| Compound | Symmetry | Theory | Remark | Result | experimental value |
|---|---|---|---|---|---|
| orthorhombic CaCl2 | Pnnm, No. 58 | r²SCAN, of the electrons alone | - | birefringence 0.024; index of refraction 1.646 | refractive index = 1.605 (hydrophilite, at 589 nm) |
| Na2Ni3S4 | R-3m, No. 166 | DFT-r2SCAN | - | formation energy -0.7 eV atom⁻¹ | - |
| Ca2GaTaO6 | P21/c | DFT-r2SCAN | - | crystallographic density Dx 6.18 g/cc; decomposition energy (negative if stable) -18 meV per atom; energy of cohesion 6.25 eV atom⁻¹ | - |
| CsCu3TiSe4 | P21/m | DFT-r2SCAN | - | cell volume per atom 25 Å³/atom | - |
| Y5S7 | C2/m, No. 12 | DFT-r2SCAN | - | ⟨ε2^inter⟩ (λ = 800–2500 nm) 3.4; mean absorption cross section per unit volume of a small sphere in water at wavelengths from 700 to 1350 nm 10.6 μm² per μm³; mean absorption cross section per unit volume of a small sphere in water at wavelengths from 400 to 700 nm 2.1 μm² per μm³ | - |
| LiSbS2 | P4/mmm, No. 123 | DFT-HSE06 | - | crystallographic density Dx 4.07 g/cc | - |
| NaLi2Au4 | I4/mmm, No. 139 | DFT-r2SCAN | - | cell volume per atom 18 Å³/atom | - |
| ZnC2N3 | C2/m, No. 12 | r²SCAN+rVV10 | - | total (electronic + ionic) dielectric constant 4 | - |
| AgPbF | F-43m, No. 216 | DFT-r2SCAN | - | cell volume per atom 21 Å³/atom | - |
| half-Heusler LiMgBi | F-43m | r²SCAN+rVV10 | - | cell volume per atom 26 Å³/atom | - |
| HgMnS2 | P-4m2, No. 115 | r²SCAN+rVV10 | - | effective mass of electrons 0.25 m0 | - |
| BaHSBr | R3m, No. 160 | r²SCAN+rVV10 | without LO-TO splitting | highest phonon wavenumber at q = 0 (without LO–TO splitting) 2749 cm^-1 | - |
| Rb2CdSiTe4 | I-42m | r²SCAN+rVV10 | - | cell volume per atom 35 Å³/atom | - |
| GaBiPo | R-3m, No. 166 | HSE06 with spin-orbit coupling | - | Eg (HSE06+SOC) 0.00 eV; HSE06 topological band gap 0.00 eV | - |
| C9H | C2/m, No. 12 | time-dependent r²SCAN | - | main EELS peak energy (TDDFT) 26.3 eV | - |
| B4 ZnO | - | DD-RSH-CAM with spin-orbit coupling | - | computed Eg^dir − Eg (DD-RSH-CAM) 0.00 eV | - |